Q: What does PBE+D3(BJ) give for a two-dimensional crystal of TiSnSe₄ (P2/m) (number of layers: 1)?
A: The density of states within about 0.2 eV of the Fermi level is 0.214 states/eV per atom.

Task: estimate the PBE result for AuSn₂ (Fm3̄m).
Answer: density of states within about 0.2 eV of the Fermi level 0.510 states/eV per atom and mean Fermi velocity 9.892 10⁵ m/s

Task: estimate the PBEsol result for the (010) surface of Ta3CN2 (Cm) (4.4 Å film).
Answer: density of states within about 0.2 eV of the Fermi level 0.826 states/eV per atom

Q: What does WC give for LaScSi (I4/mmm)?
A: The density of states within about 0.2 eV of the Fermi level is 1.276 states/eV per atom.

Q: What does rVV10 give for the C49 TiSi₂(0 0 1) surface (9.0 Å slab)?
A: The density of states within about 0.2 eV of the Fermi level is 0.366 states/eV per atom.

Task: estimate the rSCAN result for the (111) surface of L12 AuCu3 (Pm-3m) (8.6 Å film).
Answer: density of states within about 0.2 eV of the Fermi level 0.292 states/eV per atom

Q: What does PBEsol give for the PdNiSi₂(0 1 0) surface (Pmmn) (9.9 Å slab)?
A: The density of states within about 0.2 eV of the Fermi level is 0.367 states/eV per atom.

Task: estimate the PBEsol result for TiRuO₄ (Cmmm).
Answer: density of states within about 0.2 eV of the Fermi level 0.573 states/eV per atom, spin polarisation near the Fermi level -35.81 % and largest spin moment on one atom 0.855 μB

Q: What does PBE give for a (100) surface slab of ordered Hf₀.₅Zr₀.₅Si (thickness ≈ 11 Å, indices referred to the ordered cell, Nb substituted for the outermost Zr)?
A: The density of states within about 0.2 eV of the Fermi level is 0.487 states/eV per atom.

Q: What does PBEsol give for NiCo2SiGe (P3m1)?
A: The density of states within about 0.2 eV of the Fermi level is 0.792 states/eV per atom.

Q: What does PBE give for the Ru₂FeSn(1 1 0) surface (Fm3̄m) (6.5 Å slab)?
A: The density of states within about 0.2 eV of the Fermi level is 1.025 states/eV per atom, the spin polarisation near the Fermi level is 10.85 % and the largest spin moment on one atom is 3.140 μB.

Q: What does r²SCAN give for the (100) surface of LaCu2Si2 (I4/mmm) (8.3 Å film)?
A: The density of states within about 0.2 eV of the Fermi level is 0.446 states/eV per atom.

Task: estimate the PW91 result for the Li₄NiPdAs₄(1 0 0) surface (C2/m) (18.9 Å slab).
Answer: density of states within about 0.2 eV of the Fermi level 0.202 states/eV per atom

Q: What does LDA give for the (101) surface of CoSn2 (I4/mcm) (4.1 Å film)?
A: The density of states within about 0.2 eV of the Fermi level is 1.020 states/eV per atom.

Q: What does PBE give for a (111) surface slab of TiH₂ (about 8 Å thick, with iodine in place of the outermost hydrogen)?
A: The density of states within about 0.2 eV of the Fermi level is 0.471 states/eV per atom.

Task: estimate the PBEsol result for the (11-20) surface of Li5Mg (P-6m2) (6.1 Å film).
Answer: density of states within about 0.2 eV of the Fermi level 0.620 states/eV per atom